First-principles data

1. ScVPSb [P63mc], at 10 GPa: DFT-PBE volume per atom 17.2 A^3/atom
2. Pt2AuSn [Fm-3m]: DFT (r2SCAN) D(E) averaged from about 0.2 eV below to about 0.2 eV above E$_{F}$ 0.414 states/eV per atom, avg. Fermi velocity v$_{F}$ 9.567 10⁵ m/s